DFT results

Formula	Space group	Method	Remark	Mixing energy relative to RbSrSb and CsSrSb in the P4/nmm structure [meV/atom]
tetragonal ordered Cs₀.₅Rb₀.₅SrSb	P4mm	PBEsol+D3(BJ)	doubtful: it includes the strain energy of another functional's geometry	1.822